Computed values

At the HSE06 ΔSCF on r2SCAN+rVV10 geometries level, a Mg atom (in C5H5MgO3; bonded to C, and to 4 O of the surface) of the adsorbed product of the step O-Mg(C5H5)* + O3 → O-Mg(C5H5O3)* (earlier: MgCp2 binds at O-H and loses Cp as CpH) on α-cristobalite SiO2(101) with 4.9 single silanols per nm² (coverage 0.61 per nm²) (remark: its lab check passed, but had no case like this; its calibration, in a metal, may not carry over; the product may have lower forms) shows a Mg 2p3/2 core-level binding energy (CLBE, from the surface's pre-adsorption vacuum level, aligned to one measured peak) of 56.01 eV.

At the PBEsol ΔSCF on r2SCAN+rVV10 geometries level, a surface Mg atom (bonded to 5 O, and to F of the adsorbate; 1.1 Å below the adsorbate-free surface's top heavy atom; Mg-O 2.01 to 2.12 Å, Mg-adsorbate F 1.98 Å; one of 2 alike) beside reacted WF6 (split into F5OW (with O from the slab, with no bond to the surface) and F (on Mg)) on MgO(111) (hydroxylated, bridging OH: 13.1 nm⁻²) (1.09 nm⁻² coverage) (remark: its lab check passed, but had no case like this; its calibration, in a metal, may not carry over; other products may be lower) shows a Mg 2p3/2 core-level binding energy (CLBE, from the surface's pre-adsorption vacuum level, aligned to one measured peak) of 51.39 eV.